clean anatase TiO₂(101), reaction Sn(NMe2)4 → Sn(NMe2)3* + NMe2* (dissociative adsorption), lateral cell size 1.16 nm² by r2SCAN+rVV10 (remark: crowded by its periodic images; charges from the smooth valence density) -> effective Bader charge at the TS geometry of the Ti atom taking part in the reaction 2.31 e, effective Bader charge at the TS geometry of the O atom taking part in the reaction -1.21 e, effective Bader charge at the TS geometry of the Sn atom taking part in the reaction 2.15 e, effective Bader charge at the TS geometry of the N atom taking part in the reaction -1.22 e